DFT results

## Mo2C (space group Pbcn)
r²SCAN results
total magnetic moment per atom: 0.00 Bohr magnetons per atom

## lutetium bismuth oxide (Lu2BiO2) (space group Amm2, no. 38)
r2SCAN+rVV10 results
total magnetic moment per atom: 0.00 Bohr magnetons per atom

## aluminum oxide (Al13O9) (space group Pmc21, no. 26)
r2SCAN+rVV10 results
total magnetic moment per atom: 0.00 Bohr magnetons per atom

## Zn4PS2Br (space group I-4, no. 82)
HSE06 results
total magnetic moment per atom: 0.00 Bohr magnetons per atom